When vanadium (V, which isn't a vacancy) on Ti's site in rutile TiO2 in P42/mnm (charge 0, spin 1/2, about C2v symmetry, nucleus: O with 2 Ti at 1.90 to 1.98 Å and 1 V at 1.96 Å, 1.96 Å from the atom with the most spin, mean of 4 alike) is calculated with r2SCAN on HSE06 geometries (remark: its structure isn't quite that of the measured centre), the ¹⁷O quadrupolar coupling constant CQ is -1.73 MHz and the atomic spin population (Voronoi partitioning) is 0.012 electrons.